Calculated properties

Calculations on Na4O12I3Br (R3) with MACE-MPA-0 (machine-learned potential) yield a vt (polycrystal) of 1.941 km/s and a θD^el of 251.2 K.